DFT results

Task: estimate the HSE06 hybrid DFT result for Mg_Al–H_i in alpha-Al2O3 (net spin 1 μB at charge -1 and 0 μB at charge -2, in a metastable form at charge -1) (remark: one charge is never the lowest (negative U); the pair isn't bound at some charges; such barriers missed their lab check, and real ones can be far lower).
Answer: classical barrier to electron trapping by the defect in charge state -1, from configuration-coordinate curves 0.02 eV, Marcus activation energy for electron capture by the defect in charge state -1 0.01 eV and Eb (Marcus), hole capture, q = -2 0.79 eV

Task: estimate the spin-polarized r2SCAN+rVV10 on geometries relaxed without spin result for ferroelectric t-PbZr0.5Ti0.5O3(001) (space group P4mm) between O-terminated IrO2(101) electrodes in short circuit (11 cation planes thick, ending in (Zr,Ti)O2, ordered alloy, rutile IrO2 strained to fit the film, abrupt single-domain model) (remark: the same calculation in HSE06 missed its lab check; the electrode is strained by up to 5.9%; an electrode reconstructed).
Answer: electron SBH at the interface on the tail side of the polarization vector 2.00 eV, n-type Schottky barrier with polarisation pointing towards the interface 0.86 eV, EF − EV at the interface that the polarisation points away from 0.80 eV and p-type Schottky barrier with polarisation pointing towards the interface 1.94 eV

Task: estimate the HSE06 ΔSCF on r2SCAN+rVV10 geometries result for a Hf atom (bonded to 4 Cl, and to 2 O of the surface) of intact adsorbed HfCl4 on hydroxylated (-111) surface of monoclinic HfO2 (2.3 terminal OH/nm², 2.3 bridging OH/nm², 2.3 H2O/nm²) (coverage 0.76 per nm²) (remark: not checked against measurements; a bond of the surface opens; less sure for a transition metal in a compound).
Answer: Hf 4f7/2 XPS peak shift in binding energy, referenced to Hf with 4 bonded Cl neighbours in HfCl4 vapour -2.29 eV

Q: What does LC-ωPBE-D3(BJ)/SMD//B3LYP-D4 give for the aqueous cleavage of the Zr-O bond of Zr(OH)3-OZr(OH)3 (a cluster model of ZrO2) by acetic acid (3 further explicit waters, etchant at 1 mol/L, a path on which the metal first binds the new group) (remark: this method missed its lab check; the change with temperature is unreliable; the metal has fewer neighbors than in many solids, so may react far more easily than its film; the metal may hold too few waters; ωB97M-V's barriers on metals are below measured ones; forms with a further bridge, which can be much lower, were left out)?
A: The log10 of the reaction rate per bond in 1/s from the Eyring equation at 80 °C with 1 M etchant is 5.4.